crystal, space group, system, theory, remark, result
adsorbate-free GaN(10-10), -, "ordered monolayer of the phosphonic acid C4H11O3P (R-PO(OH)2 → RPO3H* + H*, R = butyl, H* on a surface anion)", rev-vdW-DF2, "not checked against measurements; a small difference, which magnifies errors; at one density or more, protons moved, so the layer isn't quite the equation's product", ΔE_rxn per additional molecule for a coverage change from 2.43 to 3.04 nm⁻² (exothermic if negative) -5.7 eV; ΔE_rxn per additional molecule for a coverage change from 3.04 to 4.06 nm⁻² (exothermic if negative) -1.9 eV
C-type yttrium oxide, -, "Si substitutional on Y, charge 0, spin 1/2, on the Y site with 6 O at a mean 2.28 Å, about C1 symmetry, nucleus: Si with 4 O at 1.66 to 1.69 Å, part of the defect, 3.77 Å from the atom with the most spin", DD-PBE0 on HSE06 geometries, this charge is never the stable one, Voronoi atomic spin population ρ 0.005 electrons
HfZrO4 (HZO), P-1, "Co interstitial defect, ordered alloy", HSE06, a lower state may be missing; less sure for a partly filled d or f shell; the host's gap may be too narrow; this method missed its lab check, (0/-) level relative to the valence band maximum 4.99 eV; (0/-) level's depth below the conduction band minimum 0.45 eV
"Si–H bond of Si(CH3)3–H, a cluster model of hydrogen-rich SiC or SiCO, cleaved by OH⁻ in water", -, "3 additional explicit H₂O, etchant at 1 mol L⁻¹, associative reaction path", ωB97M-V/SMD//B3LYP-D4, this method missed its lab check, electronic energy of the post-reaction complex with respect to the separated reactants -99.1 kJ mol⁻¹
monoclinic ZrO2, P21/c, "Ca on Zr's site, charge -1, spin 1/2, about C1 symmetry, nucleus: Ca with 7 O at 2.21 to 2.42 Å, part of the defect, 2.28 Å from the atom with the most spin", r2SCAN on HSE06 geometries, this charge is never the stable one, ⁴³Ca quadrupolar coupling constant CQ -1.48 MHz; Voronoi atomic spin population ρ -0.004 electrons
atomic O adsorbed on Ir(111) precovered with 1.2 (Cp) per nm², -, 1.61 nm² cell, optB88-vdW//rev-vdW-DF2, the same calculation in rev-vdW-DF2 missed its lab check on clean surfaces; the clean surface's cell may differ in width, shift in adsorption energy vs. the clean surface (positive if weaker) 0.03 eV
chlorine-passivated germanium (001) surface with 2×1 periodicity, -, "reaction GeH4(g) + Cl* → GeH3* + HCl(g) (exchange with a surface group; the two bonds swap partners) at a surface Sn atom next to Ge, surface cell area 2.56 nm²", HSE06-D3(BJ)//r2SCAN+rVV10, not checked against measurements, "surface reaction barrier from the adsorbed reactant, E_act 1.49 eV; relative energy of the transition state (zero = separated reactants) 1.26 eV; Ea,rev (from adsorbed products) 1.46 eV; Ea,overall incl. desorption (largest energy increase from any state to a later one) 1.49 eV"
θ-Al2O3, C2/m, "Ga on Al's site next to Mg on Al's site, charge 0, spin 1/2, on the Al site with 4 O at a mean 1.77 Å and the Al site with 6 O at a mean 1.93 Å, about C1 symmetry, nucleus: Al with 4 O at 1.73 to 1.82 Å, 1.82 Å from the atom with the most spin", r2SCAN on HSE06 geometries, "HSE06, which gave the structure, may spread the hole too far; the isotropic part lacks core polarization", isotropic hyperfine parameter a for ²⁷Al -18.8 MHz; b(²⁷Al) = (A∥ − A_iso)/2 0.72 MHz
Os (osmium), P6_3/mmc, Fe substituting for Os at the I2 intrinsic stacking fault on (0001), PBEsol on r2SCAN geometries, not checked against measurements; this method finds another magnetic state, segregation energy at the site closest to the fault plane (negative = bound) 0.022 eV
Ti–O bond cleavage in TiF3-OTi(OH)3 (a cluster model of TiO2) by HF2⁻ in aqueous solution, -, "3 added explicit waters, c(etchant) = 1 mol/L, via initial addition of the new group to the metal", ωB97M-V/C-PCM//B3LYP-D4, "this method missed its lab check; the change with temperature is unreliable; the metal has fewer neighbors than in many solids, so may react far more easily than its film; the metal may hold too few waters; ωB97M-V's barriers on metals are below measured ones; forms with a further bridge, which can be much lower, were left out", log10(k_Eyring/s⁻¹) per bond at 80 °C with 1 mol/L etchant 2.5
bare TiO2 anatase (101) surface, -, "surface Ti atom (bonded to 5 O, and to N of the adsorbate; 0.6 Å below the adsorbate-free surface's top heavy atom; one of 3 alike) beside the adsorbed product of the step Ta(NMe2)5 → Ta(NMe2)4* + NMe2*, surface concentration Γ = 0.86 nm⁻²", PBEsol ΔSCF on r2SCAN+rVV10 geometries, "its lab check passed, but had no case like this; its calibration, in a metal, may not carry over; the product may have lower forms; less sure, as electrons probably drifted into a level that the hole pulls down; less sure for a transition metal in a compound", "Ti 2p3/2 binding energy (referenced to the vacuum level of the adsorbate-free surface, calibrated to one measured line) 462.67 eV"
beta-Ga2O3, C2/m, "Li on Ga's site next to N on O's site, charge +2, spin 1/2, on the Ga site with 4 O at a mean 1.84 Å and the O site with 3 Ga at a mean 1.87 Å, about C1 symmetry, nucleus: Li with 4 O at 1.73 to 2.12 Å, 1 N at 2.15 Å and 1 Ga at 2.42 Å, part of the defect, 2.15 Å from the atom with the most spin", r2SCAN on HSE06 geometries, -, isotropic hyperfine constant a(⁷Li) -6.76 MHz; axial component b of the ⁷Li hyperfine tensor (A∥ = A_iso + 2b) 2.24 MHz; ⁷Li quadrupole coupling constant (QCC) 0.23 MHz; Voronoi atomic spin population ρ 0.018 electrons